Computed values

Calculations on the etch step *Al + *OH + HCl(g) + H2O(g) → *Al-Cl + H2O(g) + H2O(g) (HCl turning OH into H2O, with H2O as the proton's relay) on AlN(10-10), with one OH on each top Al and one H on each top N (0.93 nm² cell) with r²SCAN+rVV10 (remark: not checked against measurements; a higher saddle may lie on the way; the saddle covers only a later part of the step; the surface is metastable, as it has a lower form) yield an energy barrier measured from an intermediate state of 0.66 eV, an E(TS) − E(separated reactants) of -0.74 eV and an effective barrier (largest energy rise from an earlier to a later state along the pathway, including desorption) of 1.23 eV.

Calculations on Ga on Zr's site in ZrN [Fm-3m] with PBEsol on r²SCAN geometries (remark: not checked against measurements) yield a Ga impurity formation energy, referenced to bulk Ga and bulk Zr of 4.60 eV.

Calculations on the fourth intermediate in the aqueous cleavage of the Si-N bond of Si(NH2)F2-N(SiH3)2 (a cluster model of silicon nitride) by water (helped by NH3) (3 further explicit waters, etchant at 1 mol/L, associative path; at this point: adduct) with ωB97M-V/SMD//B3LYP-D4 yield a Wiberg bond index (WBI) for the Si-N bond to the departing group of 0.60, an intrinsic atomic orbital partial charge on the central silicon atom of 1.84 e and an IAO partial charge of the leaving nitrogen atom of -1.32 e.

With rev-vdW-DF2, we obtain for SiF3CH3* on Si-terminated HfSi(210) (cell axes b < c < a) (remark: this method missed its lab check) an adsorption energy (negative values indicate binding) of -0.57 eV and a formation energy relative to CH4(g), SiH4(g), HF(g) and H2(g) of -4.43 eV.

Calculations on a 2-atom Re cluster on bare monoclinic HfO2(-111) (unreacted with the surface) with rev-vdW-DF2 (remark: the same calculation in r2SCAN+rVV10 missed its lab check; rests on an intact structure that is metastable against reacting with the surface; the heaped form may be barely stable, or a saddle) yield a flat-lying to heaped or upright conversion energy of 0.80 eV.

Calculations on Co incorporated on the Ti sublattice (CoTi) in anatase (O2Ti) (charge +2, spin 3/2, about C1 symmetry, nucleus: O with 1 Co at 1.83 Å and 2 Ti at 2.16 to 2.32 Å, 1.83 Å from the atom with the most spin) with DFT-HSE06 (remark: a lower, rearranged state exists) yield a p-projected spin magnetization within the atom's PAW sphere of 0.693 electrons.

With rev-vdW-DF2, we obtain for Al(dmap)I adsorbed on Al/Cu-terminated η2-CuAl(001) (axes b < c < a) (dmap: 1-dimethylamino-2-propoxide) (remark: this method missed its lab check) an E_f vs. Al(s), CH4(g), H2O(g), NH3(g), HI(g) and H2(g) of 0.07 eV.

Calculations on the complexation equilibrium [Zn(H2O)6]²⁺(aq) + C6H6NO6³⁻(aq) ⇌ [Zn(C6H6NO6)(H2O)2]⁻(aq) + 4 H2O (ligand, in any protonation state: nitrilotriacetate) with PBE0-D3(BJ)/SMD//B3LYP-D4 with 12 explicit outer waters (remark: the same calculation in ωB97M-V/SMD missed its lab check; the method's mean absolute error on like measurements is 3.3 log units) yield a lg K for complex formation at 25 °C of 19.1.

With RPBE//rev-vdW-DF2, we obtain for *CF3 → *CF2 + *F over Rh(100) an activation energy from the adsorbed reactant of 0.41 eV.

With HSE06 on r²SCAN+rVV10 geometries, we obtain for a CuInP2S6-type monolayer of CuLaP2S6 (P↓, relaxed from a polar initial configuration) (remark: not checked against measurements; another form is lower than the polar one) a theoretical band gap of 3.08 eV.

With optB88-vdW//rev-vdW-DF2, we obtain for the reaction Ru(dmbd)(CO)3(g) + Al(CH3)3(g) → RuAl(s) + 9/4 CHCCCH(g) + 3 CO(g) + 29/4 H2(g) (dmbd: 2,3-dimethylbutadiene) (remark: this method missed its lab check, putting depositions too far uphill) an electronic energy of reaction of 13.51 eV, a ΔG at 200 °C with each gas at 1 bar of 5.26 eV, a ΔG at 300 °C with each gas at 1 bar of 3.88 eV and a ΔG at 400 °C with each gas at 1 bar of 2.50 eV.

Calculations on Sc incorporated on the Li sublattice (ScLi) in ferroelectric LiO3Ta [R3c] with DFT-r2SCAN (remark: this charge state isn't settled) yield a nearest-neighbour Sc–O distance, charge state +1 of 2.06 angstrom and a Sc displacement from the ideal lattice site, charge state +1 of 0.09 angstrom.

With PBEsol on HSE06 geometries, we obtain for C on O's site next to Ga on Al's site in α-Al2O3 [R-3c] (charge 0, spin 1, about C1 symmetry, nucleus: Ga with 1 C at 1.90 Å and 5 O at 1.90 to 2.11 Å, part of the defect, 1.9 Å from the atom with the most spin) (remark: the isotropic part lacks core polarization) a ⁶⁹Ga isotropic hyperfine coupling of -44.2 MHz and an axial hyperfine coupling constant b of ⁶⁹Ga (with A∥ = a + 2b) of 6.36 MHz.

With DFT-r2SCAN, we obtain for a recoiling Se atom in WSe2 (2H polytype, bonded to 3 W, 150-atom cell at 0 K, at r2SCAN+rVV10's lattice, kicked about 3° off [0001], 47° from pointing at a bonded neighbour, on a line that passes 0.2 Å from the Se atom 3.3 Å ahead, one trajectory after a recoil of 42.8 eV) (remark: not checked against measurements; run without spin, though a magnetic state lies lower) a stored defect energy after relaxation of 8.15 eV.

Calculations on C on Si's site near the interface of nitrided SiO2 on the polar faces of 4H-SiC (5.8 Å from interface 1 into the 4H-SiC, Si-face (0001) 4H-SiC in contact with nitrided SiO2) with DFT-HSE06 (remark: one site in one model; one charge is only metastable; this method missed its lab check) yield a defect level (+2/+1) above EV of 4H-SiC of -0.37 eV, a defect level (+1/0) above EV of 4H-SiC of -0.11 eV, a defect level (0/-1) above EV of 4H-SiC of 3.48 eV, a defect level (0/-2) above EV of 4H-SiC of 3.40 eV and a defect level (-1/-2) above EV of 4H-SiC of 3.33 eV.

With transition-state theory with Eckart tunneling on r²SCAN-D4//ωB97X-D3(BJ), we obtain for the gas-phase protolysis Pt(CH3)2CpF + HF → Pt(CH3)CpF2 + CH4 (remark: the same calculation in ωB97M-V missed its lab check on rates; part of the path wasn't followed, so the barrier may be higher) a log₁₀ of the rate coefficient in cm³ molecule⁻¹ s⁻¹ at 100 °C in the high-pressure limit of -30.3, a log₁₀ of the rate coefficient in cm³ molecule⁻¹ s⁻¹ at 200 °C in the high-pressure limit of -26.6, a log₁₀ of the rate coefficient in cm³ molecule⁻¹ s⁻¹ at 300 °C in the high-pressure limit of -24.2 and a log₁₀ of the rate coefficient in cm³ molecule⁻¹ s⁻¹ at 400 °C in the high-pressure limit of -22.4.

With DFT-r2SCAN, we obtain for an O atom (bonded to 3 In and 1 Zn; 3.29 Å from the defect) at an O vacancy holding one H (charge -1; as H on metal; the missing O was bonded to 4 In; nearest metals In at 2.0 Å, In at 2.5 Å, In at 2.5 Å, Ga at 2.7 Å and In at 3.2 Å) in amorphous InGaZnO_x (In/Ga/Zn molar ratio 10/1/1) (remark: not checked against measurements; a learned potential made the glass; it may ionize in a larger cell; metals trap two of the electrons, and in HSE06 such forms are almost never as stable as charge +1; includes a lasting rearrangement of the glass; without the cell's charged background, about 0.2 eV higher per unit of positive charge; with the core hole its sign may differ) an O 1s XPS binding energy shift (initial-state approximation) referenced to the mean of all O sites in the defect-free film of 0.41 eV and an initial-state O 1s core-level binding energy shift relative to the same atom in the defect-free structure of -0.01 eV.

With rev-vdW-DF2, we obtain for the reaction Ni(iPr-amd)2* → Ni(iPr-amd)* + iPr-amd* on Ni/Si-terminated NiSi(111) precovered with 3.9 Cl per nm² (1.54 nm² cell, iPr-amd: N,N'-diisopropylacetamidinate) (remark: this method missed its lab check on clean surfaces' barriers; the saddle has no imaginary mode on a rigid slab; the layer rearranges into a higher form than its reference, and a lower one may exist; the search may have missed a lower arrangement of the layer; the clean surface was searched harder than the layer; it binds differently on the clean surface; the clean surface's value is doubtful) a change in apparent activation energy relative to the clean surface, both measured from the gas phase of 0.91 eV.

Calculations on a single bismuth adatom at an A-type step, with its square microfacet, on Co(0001) with transition-state theory on r²SCAN+rVV10 with RPBE's prefactor (remark: this method missed its lab check on barriers; the prefactor is assumed, and may be tenfold off) yield an interlayer mass-transport rate per path, exchange mechanism, downward, at 25 °C of 780000 s⁻¹, an interlayer mass-transport rate per path, exchange mechanism, downward, at 100 °C of 1.3e+07 s⁻¹, an interlayer mass-transport rate per path, exchange mechanism, downward, at 250 °C of 2.9e+08 s⁻¹ and an interlayer mass-transport rate per path, exchange mechanism, downward, at 400 °C of 1.7e+09 s⁻¹.

With r²SCAN+rVV10, we obtain for the band of the antisymmetric C-H stretch of CH3 bonded to N (the highest in wavenumber of 3 such; 2 modes per cell) at the reacting site after the step N-H* + Hf(NMe2)4 → N-Hf(NMe2)3* + HNMe2 on amorphous Si3N4 slab bearing 4.3 NH2 and 4.3 NH per square nanometer of surface (1.2 nm² surface cell) (remark: such values missed their lab check in r2SCAN+rVV10; one small patch, and a learned potential made the glass; the product may have lower forms) a minimum harmonic wavenumber among the band's modes of 3116 cm⁻¹ and a highest harmonic normal-mode frequency within the band of 3133 cm⁻¹.

With DFT-r2SCAN, we obtain for an O atom (bonded to 4 In; 3.57 Å from the defect) at two interstitial H from a split H2 (charge 0; as one H on metal and a hydroxyl; the metals nearest to either H are In at 1.8 Å, Zn at 2.3 Å, Zn at 2.4 Å, In at 2.8 Å and In at 2.8 Å) in amorphous In-Zn oxide (In:Zn = 5:1) (remark: not checked against measurements; a learned potential made the glass; with the core hole its sign may differ) an O 1s XPS binding energy shift (initial-state approximation) referenced to the mean of all O sites in the defect-free film of 0.15 eV and an initial-state O 1s core-level binding energy shift relative to the same atom in the defect-free structure of 0.11 eV.

Calculations on an unsupported (101) nanosheet comprising 6 cationic layers of t-ZrO2 (P42/nmc) (indexed on a 3.6 × 3.6 × 5.2 Å cell, with 2 H2O taken up on each face, doped with 1 La for Zr and 1 interstitial H per 45 Å² cell, dopants in the middle layers) with PBEsol on r²SCAN+rVV10 geometries (remark: not checked against measurements) yield an E_sol vs. La2O3 (hexagonal, consumed), H2O (consumed) and ZrO2 (monoclinic, released) of 0.078 eV per La.

With PBEsol ΔSCF on r²SCAN+rVV10 geometries, we obtain for a Cl atom (in AlCl; bonded to Al) of the adsorbed product of the step O-H* + O-AlMeCl* → (O)2AlCl* + CH4 (earlier: AlMe2Cl monomer binds at O-H and loses Me as CH4) on a-Ta2O5 (4.7 OH/nm²) (surface coverage 0.79 nm⁻²) (remark: its lab check passed, but had no case like this; one small patch, and a learned potential made the glass; the surface is metastable, as it has a lower form; the product may have lower forms) a binding energy Eb of the chlorine 2p3/2 level with respect to the vacuum level of the surface without adsorbates (calibrated to one measured line) of 204.19 eV.

With PBEsol on r²SCAN geometries, we obtain for Ca diffusion via vacancies in OsAl intermetallic [Pm-3m] (substitutional on the Os site, paired with V_Os) (remark: not checked against measurements; an upper bound; activation energies built on it missed their lab check) an Em (3D) of 2.96 eV and an energy of the highest solute–vacancy exchange transition state above the lowest-energy solute–vacancy pair of 0.73 eV.

Calculations on the Sb_n cluster (n = 4) adsorbed on a 1T-phase SnS2 monolayer (lowest-lying isomer found, unreacted with the support) with HSE06+D3(BJ)//r²SCAN+rVV10 (remark: the same calculation in r2SCAN+rVV10 missed its lab check) yield an energy gain per atom on clustering of isolated adatoms (positive if clustering is favorable) of 1.66 eV, a cohesive energy per atom of the adsorbed cluster, including its bonding to the surface, vs. free atoms (positive = bound) of 2.50 eV and an E_2 + E_2 − EN (adsorbed clusters, N the total number of atoms) of 3.39 eV.

Calculations on the Ti-Cl pair (TiSi–ClC) in 4H-CSi [P6_3mc] (4H, charge +1, S=1, C_k and Si_k sites, nearly Cs-symmetric) with DFT-HSE06 (remark: the ground state is unsure) yield a sum of C atomic spin populations of 0.35 electrons, a sum of Cl atomic spin populations of 0.05 electrons, a sum of Si atomic spin populations of 0.83 electrons and a sum of Ti atomic spin populations of 0.77 electrons.

With PBEsol on r²SCAN geometries, we obtain for Si substituting for Ti at the unstable stacking fault for 1/3[-12-10] slip on (10-10) in Ti [P6_3/mmc] (remark: not checked against measurements) an E_seg at the site nearest the fault plane, negative for binding of 0.515 eV and an E_seg at the most stable site near the fault, negative for binding of -0.075 eV.

With harmonic transition-state theory on r²SCAN+rVV10//rev-vdW-DF2, we obtain for the reaction Co(CO)4* → Co(CO)3* + CO* on Al/Co-terminated CoAl(110) precovered with 4.4 H per nm² (0.91 nm² cell) (remark: the same calculation in rev-vdW-DF2 missed its lab check on clean surfaces' barriers; it may split as it lands; the slab's lower magnetic state isn't used; may be too fast, as any rise to the separated fragments isn't counted) a log10 k_fwd (s⁻¹) at 200 °C of 12.5, a log10 k_fwd (s⁻¹) at 300 °C of 12.6 and a log10 k_fwd (s⁻¹) at 400 °C of 12.6.

With rev-vdW-DF2, we obtain for HCl(ads) → Cl(ads) + H(ads) on Al3Ta(110) (Al termination) with 8.6 Cl nm⁻² preadsorbed (supercell area of 1.4 nm²) (remark: the layer has a lower arrangement that the search missed; the surface itself rearranges; may include a further rebuilding of the surface) a r(Cl···H) of the scissile bond in the transition structure of 1.49 angstrom, an imaginary frequency of the transition state (magnitude, rigid slab) of 449 cm⁻¹, a q_ads(TS), net Bader charge of -0.36 e and a ZPE correction to the forward barrier of -0.10 eV.

With HISS, we obtain for a V_O–2H complex near the a-Al2O3/β-Ga2O3(-201) interface (in the amorphous Al2O3, 0.7 Å away from interface 2) (remark: one site in one model; shallow levels aren't counted; the passivant doesn't stay bonded at the defect; its depth differs with its charge) a stable charge with the Fermi level at the VBM of β-Ga2O3 of 4 e and a stable defect charge with Fermi energy at the conduction band bottom of β-Ga2O3 of 2 e.

With rev-vdW-DF2, we obtain for SiCl3OC(CH3)(CHC(CH3)(O)) adsorbed on Sc/Si-terminated ScSi(010) (axes c < a < b) (remark: a lower, chelated state may have been missed) a zero-point energy change on adsorption (ΔZPE) of -0.07 eV, a Bader charge on the adsorbate (net) of -1.55 e, a work-function difference between the surface with and without the adsorbate, one adsorbate per 1.6 nm² of 0.17 eV and a harmonic ν_max of the adsorbate of 3040 cm⁻¹.

With DFT-r2SCAN, we obtain for an O atom (bonded to 2 In and 1 Ga; 2.63 Å from the defect) at an O vacancy holding one H (charge +1; as H on metal; the missing O was bonded to 3 In and 1 Zn; nearest metals In at 2.0 Å, Zn at 2.3 Å, In at 2.4 Å, In at 2.5 Å and Zn at 2.8 Å) in amorphous InGaZnO_x (In/Ga/Zn molar ratio 2/1/3) (remark: such values missed their lab check; a learned potential made the glass) a C_Q(¹⁷O) of 4.48 MHz and an asymmetry parameter of the nuclear quadrupole interaction of 0.37.